Q: What does r2SCAN meta-GGA give for a-In-Mg-O (In:Mg = 5:1) containing an H_i defect (charge -1, as a hydroxyl whose O is bonded to Mg at 2.04 Å, In at 2.11 Å, In at 2.48 Å, with the next O 1.59 Å from H) (remark: a learned potential made the glass; this method's wavenumbers just missed their lab check)?
A: The harmonic O-H stretch wavenumber is 3226 cm-1, the O-H bond length is 0.987 Å and the Bader charge of H is 0.60 e.

Q: What does r2SCAN meta-GGA give for interstitial H in a non-crystalline Al-Sn-Zn mixed oxide (Al:Sn:Zn = 1:2:4 by moles of metal) (charge +1, as a hydroxyl whose O is bonded to Zn at 2.01 Å, Zn at 2.07 Å, Sn at 2.21 Å, with the next O 1.61 Å from H) (remark: a learned potential made the glass; this method's wavenumbers just missed their lab check)?
A: The harmonic O-H stretch wavenumber is 2892 cm-1, the O-H bond length is 1.007 Å and the Bader charge of H is 0.61 e.

Q: What does r2SCAN meta-GGA give for interstitial H in a non-crystalline In-Mg-Zn mixed oxide (In:Mg:Zn = 3:1:2 by moles of metal) (charge +1, as a hydroxyl whose O is bonded to In at 2.18 Å, In at 2.19 Å, Mg at 2.38 Å, with the next O 1.64 Å from H) (remark: a learned potential made the glass; this method's wavenumbers just missed their lab check)?
A: The harmonic O-H stretch wavenumber is 3056 cm-1, the O-H bond length is 0.997 Å and the Bader charge of H is 0.59 e.